{"formula": "N2H4/a-SiO2 with 4.1 surface OH groups per nm²", "case": "molecular adsorption, coverage 0.69 nm⁻²", "xc": "RPBE-D3//r2SCAN+rVV10", "remark": "the same calculation in r2SCAN+rVV10 missed its lab check; one small patch, and a learned potential made the glass; the surface is metastable, as it has a lower form", "adsorbate binding energy Eb (more negative = stronger binding) [eV]": -1.07}
{"formula": "MeSH adsorbed on Si(100)-(2×1), with one OH and one H on each dimer, and every OH on the same side of the row", "case": "molecular adsorption, coverage 0.85 nm⁻²", "xc": "rev-vdW-DF2//r2SCAN+rVV10", "remark": "not checked against measurements", "adsorbate binding energy Eb (more negative = stronger binding) [eV]": -0.51}
{"formula": "C2H4 adsorbed on bare α-Al2O3(0001)", "case": "coverage 0.73 per nm², intact", "xc": "rev-vdW-DF2//r2SCAN+rVV10", "adsorbate binding energy Eb (more negative = stronger binding) [eV]": -0.79}
{"formula": "CF4/a-HfO2 with 6.7 surface OH groups per nm²", "case": "molecular adsorption, coverage 0.84 nm⁻²", "xc": "RPBE-D3//r2SCAN+rVV10", "remark": "not checked against measurements; one small patch, and a learned potential made the glass", "adsorbate binding energy Eb (more negative = stronger binding) [eV]": -0.17}